1. hexagonal Cu3Sn2Bi (space group P6_3/mmc, #194), (10-10) face, 3.6 Å thick: DFT (r2SCAN) density of states within about 0.2 eV of the Fermi level 0.513 states/eV per atom
2. tetragonal Ru4IrNiAl4 (space group P4mm, #99), (110) face, 4.1 Å thick: DFT (r2SCAN) density of states within about 0.2 eV of the Fermi level 0.931 states/eV per atom
3. MoIr2 (space group I41/amd), (101) surface, 7.6 Å film: r²SCAN+SOC density of states within about 0.2 eV of the Fermi level 0.969 states/eV per atom
4. rhombohedral SmTlS2 (space group R-3m, #166), (11-20) face, 4.1 Å thick: DFT-PBEsol density of states within about 0.2 eV of the Fermi level 2.115 states/eV per atom, spin polarisation near the Fermi level 98.58 %, largest spin moment on one atom 5.252 μB